r2SCAN+rVV10 run on bare Cu(111), reaction Hf(NMe2)4 → Hf(NMe2)3* + NMe2* (Hf(NMe2)4 = tetrakis(dimethylamido)hafnium) at a full inhibitor layer of butyltrihydroxysilane (bound by Si(nBu)(OH)3 → SiC4H11O3* + ½ H2; 5.4 per nm²), less one molecule per cell,, 1.48 nm² cell (remark: not checked against measurements; a surface atom is drawn up, over an unknown barrier; from a constrained structure, not a true saddle; the inhibitors move aside, over an unknown barrier; the reference layer relaxed to a lower form) finished: ΔE_TS (vs. separated reactants) = 3.60 eV, activation energy from the adsorbed state = 4.24 eV
transition-state theory on rev-vdW-DF2//r2SCAN+rVV10 (no better than guessing on published processes) run on W(110) (clean) vs. a-HfO₂ (6.7 OH nm⁻²), initial uptake of tris(cyclopentadienyl)lanthanum with no inhibitor, precursor at 10 Pa (remark: this method missed its lab check on sticking probabilities; first steps on ideal surfaces, not a film's selectivity; one patch of a glass that a learned potential made; this approach missed its lab check on selectivity; uptake on W(110) may be too high) finished: log10 of the uptake rate ratio of W(110) to HfO₂ at 150 °C = 0.0, log10 of the uptake rate ratio of W(110) to HfO₂ at 250 °C = 0.0, log10 of the uptake rate ratio of W(110) to HfO₂ at 350 °C = 0.0
transition-state theory on HSE06-D3(BJ)//r2SCAN+rVV10 run on amorphous WO3 with 4.1 OH per nm² (a model of tungsten's native oxide), carrying the product of O-H* + Mo(MeCp)(CO)2(NO) → O-Mo(CO)2(NO)* + MeCpH, reaction Mo(CO)2(NO)* + H2 → MoH(CO)2(NO)* + H* (with that H on an atom that held the fragment), 1.46 nm² cell, gas at 10 Pa (remark: not checked against measurements; a lower path may exist; includes a rearrangement of the surface; one patch of a glass that a learned potential made; the path was followed in a higher electronic state; the precursor's own reaction is doubtful; the product can fall back, so it assumes a further step that takes 1 s; with estimated vibrations) finished: log10 of the site-normalized net reaction rate in s⁻¹ at 150 °C, with competing channels neglected = -20.1, log10 of the site-normalized net reaction rate in s⁻¹ at 250 °C, with competing channels neglected = -18.0, log10 of the site-normalized net reaction rate in s⁻¹ at 350 °C, with competing channels neglected = -16.5, log10 of the site-normalized net reaction rate in s⁻¹ at 450 °C, with competing channels neglected = -15.5
r2SCAN+rVV10 run on amorphous Si3N4 with 4.3 NH2 and 4.3 NH per nm², carrying the product of N-H* + Ru(EtCp)(NC4H4) → N-Ru(EtCp)* + pyrrole, reaction Ru(EtCp)* + H2 → RuH(EtCp)* + H* (with that H on an atom that held the fragment), 1.16 nm² cell (remark: one patch of a glass that a learned potential made; the precursor's own reaction is doubtful; the slab has a lower form) finished: QTAIM charge of the reacting N atom at the transition state = -1.64 e, QTAIM charge of the reacting Ru atom at the transition state = 0.69 e
r2SCAN+rVV10 run on aminated m-HfO₂(001) with 3.8 bridging NH₂/nm² and 3.8 bridging OH/nm², reaction O-H* + MoO2Cl2 → O-MoO2Cl* + HCl at a full inhibitor layer of aniline (bound by aniline + NH2* → C6H6N* + NH3; 3.8 per nm²), less one molecule per cell,, 1.06 nm² cell (remark: not checked against measurements; from a constrained structure, not a true saddle; the slab has a lower form; the true top may be higher) finished: ΔE_TS (vs. separated reactants) = -0.22 eV, activation energy from the adsorbed state = 1.37 eV, transition-state energy difference between the inhibited and uninhibited surfaces (inhibited − uninhibited, each at its best site) = 0.51 eV
rev-vdW-DF2//r2SCAN+rVV10 run on hydroxylated wurtzite ZnO(0001) (5.6 bridging OH/nm²), reaction RuCp2 → Ru(C5H5)* + C5H5* (RuCp2 = bis(cyclopentadienyl)ruthenium), 1.08 nm² cell (remark: r2SCAN+rVV10 missed its lab check on barriers; from a constrained structure, not a true saddle; the polar slab has an unscreened field) finished: activation energy from the adsorbed state = 1.56 eV, ΔE_TS (vs. separated reactants) = 0.99 eV
rev-vdW-DF2//r2SCAN+rVV10 run on clean Mo(110), reaction MoO2Cl2 → MoO2Cl2* (between the inhibitors) at a full inhibitor layer of CF3C2H4SH (bound by CF3C2H4SH → C3H4SF3* + ½ H2; 5.9 per nm²), 1.54 nm² cell (remark: not checked against measurements; the inhibitors move aside, over an unknown barrier; the top may be a constrained point on the way into the layer) finished: ΔE_TS (vs. separated reactants) = 3.19 eV
transition-state theory on r2SCAN+rVV10 run on clean c-TaN(100), distorted, reaction MoCl5 → MoCl4* + Cl* at a full inhibitor layer of (dimethylamino)trimethylsilane (bound by SiMe3(NMe2) → SiC5H14N* + ½ H2; 1.9 per nm²), less one molecule per cell,, 1.54 nm² cell, gas at 10 Pa (remark: not checked against measurements; its electronic state is in doubt; the ideal slab's distortion is peculiar to this cell; the product can fall back, so it assumes a further step that takes 1 s; with estimated vibrations) finished: log10 of the site-normalized net reaction rate in s⁻¹ at 250 °C, with competing channels neglected = 1.4, log10 of the site-normalized net reaction rate in s⁻¹ at 400 °C, with competing channels neglected = 1.1, log10 of the site-normalized net reaction rate in s⁻¹ at 550 °C, with competing channels neglected = 0.9
r2SCAN+rVV10 run on clean Ru(0001), reaction C2H5S2* → C2H4 + HS* + S* at a full inhibitor layer of 1,2-ethanedithiol (bound by ethanedithiol → C2H5S2* + ½ H2; 3.2 per nm²), 1.57 nm² cell (remark: this method missed its lab check on layers' densities and losses) finished: activation energy barrier = 0.27 eV
HSE06-D3(BJ)//r2SCAN+rVV10 run on dried amorphous SiO2, with strained, exposed Si and 1.4 free OH per nm², methoxo(methyl)bis(methylcyclopentadienyl)hafnium adsorbed, 1.45 nm² cell (remark: not checked against measurements; one patch of a glass that a learned potential made; the slab has a lower form) finished: non-dissociative adsorption energy (negative if bound) = -2.24 eV
transition-state theory on optB88-vdW//r2SCAN+rVV10 run on bare TiN(100) surface, bis(N,N'-diisopropylacetamidinato)manganese adsorbed, 1.78 nm² cell, gas at 10 Pa (remark: not checked against measurements) finished: log10 θ_mol,eq (fractional, non-reactive) at 250 °C = 0.0
optB88-vdW//r2SCAN+rVV10 run on bare W(110), reaction LaCp3 → C15H14La* + H* (by C-H scission; LaCp3 = tris(cyclopentadienyl)lanthanum) at a full inhibitor layer of (dimethylamino)trimethylsilane (bound by SiMe3(NMe2) → SiC5H14N* + ½ H2; 2.0 per nm²), less one molecule per cell,, 1.48 nm² cell (remark: not checked against measurements) finished: reaction energy with the products still adsorbed, referenced to the separated reactants = -2.79 eV
transition-state theory on r2SCAN+rVV10 (no better than guessing on published processes) run on Cu(111) (clean) vs. a-InGaZnO₄ (6.9 OH nm⁻²), initial uptake of tetrakis(tert-butoxo)hafnium with no inhibitor, precursor at 10 Pa (remark: this method missed its lab check on sticking probabilities; first steps on ideal surfaces, not a film's selectivity; one patch of a glass that a learned potential made; the limits are for a further step that takes 1 s or no time; the slab has a lower form; this approach missed its lab check on selectivity; uptake on InGaZnO4 may be too high) finished: lower bound on the orders of magnitude by which uptake is faster on Cu(111) than on InGaZnO₄ at 350 °C = -3.9, upper bound of log_10(r_Cu(111)/r_InGaZnO₄), r = uptake rate, at 350 °C = -0.2
transition-state theory on HSE06-D3(BJ)//r2SCAN+rVV10 run on silicon (100)-(2×1) surface in which every dimer carries one NH₂ group and one hydrogen atom (NH₂ always on the same side of the row), reaction N-H* + MoO2Cl2 → N-MoO2Cl* + HCl, 1.18 nm² cell, gas at 10 Pa (remark: r2SCAN+rVV10 missed its lab check on sticking probabilities; the adsorbed by-product has given its proton to another atom) finished: log10 of the reverse rate constant in s⁻¹ at 250 °C = 9.9
r2SCAN+rVV10 run on bare RuO₂(110) surface, reaction HfCl4 → HfCl3* + Cl*, 1.18 nm² cell (remark: this method missed its lab check on barriers; r2SCAN+rVV10's magnetism here may be an artefact) finished: activation energy from the adsorbed state = 0.14 eV, ΔE_TS (vs. separated reactants) = -3.16 eV
transition-state theory on r2SCAN+rVV10 run on a-MoO₃ surface (4.1 OH nm⁻²) representing the native oxide of molybdenum, (2,4-dimethylpentadienyl)(ethylcyclopentadienyl)ruthenium adsorbed, 1.46 nm² cell, gas at 10 Pa (remark: not checked against measurements; an electron probably moves on adsorption; its electronic state is in doubt; one patch of a glass that a learned potential made; the adsorbed molecule is an ion) finished: log10 θ_mol,eq (fractional, non-reactive) at 250 °C = 0.0
transition-state theory on HSE06-D3(BJ)//r2SCAN+rVV10 run on native copper oxide modeled as Cu₂O(100) with 5.6 bridging OH nm⁻², reaction Ru(cymene)(chd) → C16H21Ru* + H* (by C-H scission, and then H2O leaves to the gas, taking the surface's OH with it; Ru(cymene)(chd) = (1,3-cyclohexadiene)(p-cymene)ruthenium), 1.43 nm² cell, gas at 10 Pa (remark: r2SCAN+rVV10 missed its lab check on sticking probabilities; a lower path may exist; crowded by its periodic images) finished: E_a(from adsorbed state, 250 °C) in the Arrhenius rate law = 1.58 eV, log10 of the forward rate constant from the adsorbed state (s⁻¹) at 250 °C = -2.7
r2SCAN+rVV10 run on amorphous TiO2 with 4.1 OH per nm², carrying the product of O-H* + MoO2(acac)2 → O-MoO2(acac)* + Hacac, reaction MoO2(acac)* + H2 → (MoO2(acac)·H2)* (with its H-H bond parted), 1.46 nm² cell (remark: not checked against measurements; a structure isn't fully relaxed; one patch of a glass that a learned potential made; the precursor's own reaction is doubtful) finished: E(adsorbed products) − E(separated reactants), with the surface annealed = -0.17 eV
RPBE//r2SCAN+rVV10 run on bare Pt(111), reaction Ru(EtCp)(dmpd) → C14H19Ru* + H* (by C-H scission; Ru(EtCp)(dmpd) = (2,4-dimethylpentadienyl)(ethylcyclopentadienyl)ruthenium), 1.07 nm² cell (remark: r2SCAN+rVV10 missed its lab check on barriers; a higher saddle may lie on the way; crowded by its periodic images; its electronic state is in doubt; the adsorbed molecule has a nearly broken bond) finished: activation energy from the adsorbed state = 0.79 eV
transition-state theory on optB88-vdW//r2SCAN+rVV10 run on wurtzite CoO(0001) with 5.7 bridging OH per nm² (a model of cobalt's native oxide), reaction C2H5O* + H2 → EtOH + H* at a full inhibitor layer of ethanol (bound by EtOH + OH* → C2H5O* + H2O; 5.7 per nm²), 1.40 nm² cell, gas at 10 Pa (remark: r2SCAN+rVV10 missed its lab check on layers' densities and losses; includes a rearrangement of the surface; the loss may only thin the layer; the reference surface relaxed to a lower form; this method nearly closes the oxide's gap) finished: log10 of the site-normalized net reaction rate in s⁻¹ at 150 °C, with competing channels neglected = -4.8, log10 of the site-normalized net reaction rate in s⁻¹ at 250 °C, with competing channels neglected = -2.7, log10 of the site-normalized net reaction rate in s⁻¹ at 350 °C, with competing channels neglected = -1.7, log10 of the site-normalized net reaction rate in s⁻¹ at 450 °C, with competing channels neglected = -1.0
optB88-vdW//r2SCAN+rVV10 run on hydroxylated monoclinic ZrO2(-111), with 4.5 bridging OH per nm², reaction MoO2(acac)2 → MoO2(acac)* + acac* (MoO2(acac)2 = bis(acetylacetonato)dioxomolybdenum), 1.33 nm² cell (remark: not checked against measurements; other bonds change too) finished: E(adsorbed products) − E(separated reactants), with the surface annealed = -3.00 eV
r2SCAN+rVV10 run on bare C54-phase TiSi₂(001), reaction HfCp(OMe)3 → C8H13HfO3* + H* (by C-H scission; HfCp(OMe)3 = (cyclopentadienyl)trimethoxohafnium), 1.57 nm² cell (remark: other bonds change too; the slab has a lower form) finished: QTAIM charge of the reacting Ti atom at the transition state = 1.37 e, QTAIM charge of the reacting C atom at the transition state = -0.45 e, QTAIM charge of the reacting H atom at the transition state = -0.14 e
transition-state theory on rev-vdW-DF2//r2SCAN+rVV10 run on Ge(100)-(2×1):H with one H per dimer atom, reaction Ge-H* + Ru(tmm)(CO)3 → Ge-Ru(CO)3(tmm·H)* (Ru(tmm)(CO)3 = tricarbonyl(trimethylenemethane)ruthenium), 1.28 nm² cell, gas at 10 Pa (remark: this method missed its lab check on sticking probabilities) finished: log10 of the site-normalized net reaction rate in s⁻¹ at 150 °C, with competing channels neglected = -10.7, log10 of the site-normalized net reaction rate in s⁻¹ at 250 °C, with competing channels neglected = -8.5, log10 of the site-normalized net reaction rate in s⁻¹ at 350 °C, with competing channels neglected = -7.2, log10 of the site-normalized net reaction rate in s⁻¹ at 450 °C, with competing channels neglected = -7.6